DFT results

Within r2SCAN+rVV10, one Ne atom in Y2Si2O7 glass (at rest in the deepest energy well of a single cell, centered 2.57 Å from the closest atom of the undisturbed matrix, with a closest contact of 2.63 Å between Ne and O) (remark: a learned potential made the glass) is found to have a Bader atomic charge Q(Ne) of -0.04 e, a maximum host-atom displacement of 0.07 Å and a strain energy stored in the glass of 0.01 eV.